Q: What does scalar-relativistic r2SCAN give for a neutral N atom interacting with a neutral Au atom in vacuum (lowest state found, E_int/V_nn, with V_nn the nuclear repulsion energy) (remark: not checked against measurements)?
A: The screening function (0.5 Å apart) is 0.0538, the screening function (0.6 Å apart) is 0.0355, the screening function (0.7 Å apart) is 0.0232, the screening function (0.8 Å apart) is 0.0153, the screening function (0.9 Å apart) is 0.0101 and the screening function (1 Å apart) is 0.00659.

Q: What does scalar-relativistic r2SCAN give for an isolated pair of neutral Ni and Mo atoms (lowest electronic state found, the interaction energy over the bare nuclei's repulsion) (remark: not checked against measurements)?
A: The screening function (0.25 Å apart) is 0.175, the screening function (0.3 Å apart) is 0.135, the screening function (0.35 Å apart) is 0.105, the screening function (0.4 Å apart) is 0.0838, the screening function (0.45 Å apart) is 0.0671 and the screening function (0.5 Å apart) is 0.0545.

Q: What does scalar-relativistic r2SCAN give for an isolated pair of neutral F and Tc atoms (lowest electronic state found, the interaction energy over the bare nuclei's repulsion) (remark: not checked against measurements)?
A: The screening function (0.2 Å apart) is 0.264, the screening function (0.25 Å apart) is 0.206, the screening function (0.3 Å apart) is 0.161, the screening function (0.35 Å apart) is 0.128, the screening function (0.4 Å apart) is 0.103 and the screening function (0.45 Å apart) is 0.0848.

Task: estimate the scalar-relativistic r2SCAN result for a neutral P atom interacting with a neutral Xe atom in vacuum (lowest state found, E_int/V_nn, with V_nn the nuclear repulsion energy) (remark: not checked against measurements).
Answer: screening function (3.25 Å apart) 4.29e-05, screening function (3.5 Å apart) 1.73e-05 and screening function (3.75 Å apart) 4.73e-06

Q: What does scalar-relativistic r2SCAN give for a neutral K atom interacting with a neutral Ba atom in vacuum (lowest state found, E_int/V_nn, with V_nn the nuclear repulsion energy) (remark: not checked against measurements)?
A: The screening function (3.25 Å apart) is 3.77e-05, the screening function (3.5 Å apart) is 2.22e-06 and the screening function (3.75 Å apart) is -2.26e-05.

Task: estimate the scalar-relativistic r2SCAN result for a neutral Zn atom interacting with a neutral Rh atom in vacuum (lowest state found, E_int/V_nn, with V_nn the nuclear repulsion energy) (remark: not checked against measurements).
Answer: screening function (2.2 Å apart) -0.000113

Task: estimate the scalar-relativistic r2SCAN result for an isolated pair of neutral Ar and Ga atoms (lowest electronic state found, the interaction energy over the bare nuclei's repulsion) (remark: not checked against measurements).
Answer: screening function (1.1 Å apart) 0.00840, screening function (1.2 Å apart) 0.00619, screening function (1.3 Å apart) 0.00453, screening function (1.4 Å apart) 0.00331, screening function (1.5 Å apart) 0.00242 and screening function (1.6 Å apart) 0.00178

Q: What does scalar-relativistic r2SCAN give for a neutral Sn atom interacting with a neutral Hf atom in vacuum (lowest state found, E_int/V_nn, with V_nn the nuclear repulsion energy) (remark: not checked against measurements; lacks spin-orbit coupling, which matters here)?
A: The screening function (1.1 Å apart) is 0.00375, the screening function (1.2 Å apart) is 0.00270, the screening function (1.3 Å apart) is 0.00194, the screening function (1.4 Å apart) is 0.00138, the screening function (1.5 Å apart) is 0.000975 and the screening function (1.6 Å apart) is 0.000679.

Task: estimate the scalar-relativistic r2SCAN result for an isolated pair of neutral Al and Sr atoms (lowest electronic state found, the interaction energy over the bare nuclei's repulsion) (remark: not checked against measurements).
Answer: screening function (0.5 Å apart) 0.0723, screening function (0.6 Å apart) 0.0491, screening function (0.7 Å apart) 0.0344, screening function (0.8 Å apart) 0.0254, screening function (0.9 Å apart) 0.0195 and screening function (1 Å apart) 0.0151

Task: estimate the scalar-relativistic r2SCAN result for a neutral Rb atom interacting with a neutral I atom in vacuum (lowest state found, E_int/V_nn, with V_nn the nuclear repulsion energy) (remark: not checked against measurements).
Answer: screening function (0.7 Å apart) 0.0246, screening function (0.8 Å apart) 0.0171, screening function (0.9 Å apart) 0.0122, screening function (1 Å apart) 0.00904, screening function (1.1 Å apart) 0.00684 and screening function (1.2 Å apart) 0.00523

Q: What does scalar-relativistic r2SCAN give for a neutral Ar atom interacting with a neutral Ni atom in vacuum (lowest state found, E_int/V_nn, with V_nn the nuclear repulsion energy) (remark: not checked against measurements)?
A: The screening function (1.1 Å apart) is 0.00607, the screening function (1.2 Å apart) is 0.00420, the screening function (1.3 Å apart) is 0.00285, the screening function (1.4 Å apart) is 0.00189, the screening function (1.5 Å apart) is 0.00124 and the screening function (1.6 Å apart) is 0.000807.

Q: What does scalar-relativistic r2SCAN give for a neutral C atom interacting with a neutral Ni atom in vacuum (lowest state found, E_int/V_nn, with V_nn the nuclear repulsion energy) (remark: not checked against measurements)?
A: The screening function (0.8 Å apart) is 0.0167, the screening function (0.9 Å apart) is 0.0101, the screening function (1 Å apart) is 0.00582, the screening function (1.1 Å apart) is 0.00281, the screening function (1.2 Å apart) is 0.000679 and the screening function (1.3 Å apart) is -0.000821.

Task: estimate the scalar-relativistic r2SCAN result for a pair of neutral Ca atoms in vacuum (lowest state found, E_int/V_nn, with V_nn the nuclear repulsion energy) (remark: not checked against measurements).
Answer: screening function (1.1 Å apart) 0.0123, screening function (1.2 Å apart) 0.00942, screening function (1.3 Å apart) 0.00723, screening function (1.4 Å apart) 0.00555, screening function (1.5 Å apart) 0.00425 and screening function (1.6 Å apart) 0.00327

Task: estimate the scalar-relativistic r2SCAN result for a neutral As atom interacting with a neutral Sb atom in vacuum (lowest state found, E_int/V_nn, with V_nn the nuclear repulsion energy) (remark: not checked against measurements).
Answer: screening function (1.3 Å apart) 0.00270, screening function (1.4 Å apart) 0.00187, screening function (1.5 Å apart) 0.00125, screening function (1.6 Å apart) 0.000779, screening function (1.8 Å apart) 0.000167 and screening function (2 Å apart) -0.000149

Task: estimate the scalar-relativistic r2SCAN result for a neutral Pd atom interacting with a neutral Pt atom in vacuum (lowest state found, E_int/V_nn, with V_nn the nuclear repulsion energy) (remark: not checked against measurements; lacks spin-orbit coupling, which matters here).
Answer: screening function (1.1 Å apart) 0.00351, screening function (1.2 Å apart) 0.00243, screening function (1.3 Å apart) 0.00166, screening function (1.4 Å apart) 0.00111, screening function (1.5 Å apart) 0.000719 and screening function (1.6 Å apart) 0.000446

Task: estimate the scalar-relativistic r2SCAN result for a neutral Ti atom interacting with a neutral Cd atom in vacuum (lowest state found, E_int/V_nn, with V_nn the nuclear repulsion energy) (remark: not checked against measurements; the basis may hold a barely bound electron too tightly).
Answer: screening function (0.25 Å apart) 0.178

Task: estimate the scalar-relativistic r2SCAN result for an isolated pair of neutral I and Ir atoms (lowest electronic state found, the interaction energy over the bare nuclei's repulsion) (remark: not checked against measurements).
Answer: screening function (0.4 Å apart) 0.0593, screening function (0.45 Å apart) 0.0464, screening function (0.5 Å apart) 0.0371, screening function (0.6 Å apart) 0.0248, screening function (0.7 Å apart) 0.0167 and screening function (0.8 Å apart) 0.0113

Task: estimate the scalar-relativistic r2SCAN result for an isolated pair of neutral Be and Ga atoms (lowest electronic state found, the interaction energy over the bare nuclei's repulsion) (remark: not checked against measurements).
Answer: screening function (0.35 Å apart) 0.139, screening function (0.4 Å apart) 0.115, screening function (0.45 Å apart) 0.0963, screening function (0.5 Å apart) 0.0801, screening function (0.6 Å apart) 0.0545 and screening function (0.7 Å apart) 0.0374

Q: What does scalar-relativistic r2SCAN give for an isolated pair of neutral Li and Cs atoms (lowest electronic state found, the interaction energy over the bare nuclei's repulsion) (remark: not checked against measurements)?
A: The screening function (2.4 Å apart) is 0.000892, the screening function (2.6 Å apart) is 0.000459, the screening function (2.8 Å apart) is 7.82e-05 and the screening function (3 Å apart) is -0.000242.

Q: What does scalar-relativistic r2SCAN give for a neutral Se atom interacting with a neutral Xe atom in vacuum (lowest state found, E_int/V_nn, with V_nn the nuclear repulsion energy) (remark: not checked against measurements)?
A: The screening function (0.7 Å apart) is 0.0241, the screening function (0.8 Å apart) is 0.0168, the screening function (0.9 Å apart) is 0.0118, the screening function (1 Å apart) is 0.00854, the screening function (1.1 Å apart) is 0.00632 and the screening function (1.2 Å apart) is 0.00472.

Task: estimate the scalar-relativistic r2SCAN result for a neutral Ar atom interacting with a neutral Se atom in vacuum (lowest state found, E_int/V_nn, with V_nn the nuclear repulsion energy) (remark: not checked against measurements).
Answer: screening function (1.8 Å apart) 0.000852, screening function (2 Å apart) 0.000500, screening function (2.2 Å apart) 0.000377, screening function (2.4 Å apart) 0.000274, screening function (2.6 Å apart) 0.000145 and screening function (2.8 Å apart) 7.23e-05

Q: What does scalar-relativistic r2SCAN give for an isolated pair of neutral Cu and Ge atoms (lowest electronic state found, the interaction energy over the bare nuclei's repulsion) (remark: not checked against measurements)?
A: The screening function (1.2 Å apart) is 0.00309, the screening function (1.3 Å apart) is 0.00201, the screening function (1.4 Å apart) is 0.00126, the screening function (1.5 Å apart) is 0.000739, the screening function (1.6 Å apart) is 0.000357 and the screening function (1.8 Å apart) is -0.000103.

Q: What does scalar-relativistic r2SCAN give for a neutral Na atom interacting with a neutral Re atom in vacuum (lowest state found, E_int/V_nn, with V_nn the nuclear repulsion energy) (remark: not checked against measurements; lacks spin-orbit coupling, which matters here)?
A: The screening function (0.9 Å apart) is 0.0113, the screening function (1 Å apart) is 0.00812, the screening function (1.1 Å apart) is 0.00584, the screening function (1.2 Å apart) is 0.00422, the screening function (1.3 Å apart) is 0.00305 and the screening function (1.4 Å apart) is 0.00221.

Q: What does scalar-relativistic r2SCAN give for an isolated pair of neutral Co and Br atoms (lowest electronic state found, the interaction energy over the bare nuclei's repulsion) (remark: not checked against measurements; r2SCAN's free Co atom has a configuration that isn't the lowest in CCSD(T))?
A: The screening function (0.9 Å apart) is 0.0112, the screening function (1 Å apart) is 0.00750, the screening function (1.1 Å apart) is 0.00503, the screening function (1.2 Å apart) is 0.00335, the screening function (1.3 Å apart) is 0.00218 and the screening function (1.4 Å apart) is 0.00136.